non-crystalline indium zinc oxide (In0.54Zn0.46O1.27) by r2SCAN+rVV10 (remark: a learned potential made the glass; this method failed its lab check; its conductivities tend to be low) => Allen-Feldman thermal conductivity (100 K) 0.469 W/(m K), Allen-Feldman thermal conductivity (150 K) 0.607 W/(m K), Allen-Feldman thermal conductivity (200 K) 0.700 W/(m K), Allen-Feldman thermal conductivity (250 K) 0.762 W/(m K), Allen-Feldman thermal conductivity (400 K) 0.854 W/(m K), Allen-Feldman thermal conductivity (500 K) 0.881 W/(m K)
non-crystalline Hf-Si-O-N (cation ratio Hf:Si = 85:15, N/(N+O) = 0.22) by r2SCAN+rVV10 (remark: a learned potential made the glass; this method failed its lab check; its conductivities tend to be low) => Allen-Feldman thermal conductivity (600 K) 0.910 W/(m K)
amorphous Si78Zr22 oxide by r2SCAN+rVV10 (remark: a learned potential made the glass; this method failed its lab check; its conductivities tend to be low) => Allen-Feldman thermal conductivity (600 K) 0.902 W/(m K)
amorphous Al73La27 oxynitride with 17% N by r2SCAN+rVV10 (remark: a learned potential made the glass; this method failed its lab check; its conductivities tend to be low) => Allen-Feldman thermal conductivity (100 K) 0.406 W/(m K), Allen-Feldman thermal conductivity (150 K) 0.606 W/(m K), Allen-Feldman thermal conductivity (200 K) 0.756 W/(m K), Allen-Feldman thermal conductivity (250 K) 0.866 W/(m K), Allen-Feldman thermal conductivity (400 K) 1.05 W/(m K), Allen-Feldman thermal conductivity (500 K) 1.11 W/(m K)